MgGa$_{3}$ (P6$_{3}$/mmc), Cd atom occupying a Mg lattice site, sublattice concentration 1/6 by PBEsol → density of states within about 0.4 eV of the Fermi energy 0.401 states/eV per atom